Compound; Symmetry; Theory; Energy of formation [eV/atom]
orthorhombic AgCuHgSnSe4; #39; GGA-PBEsol; -0.2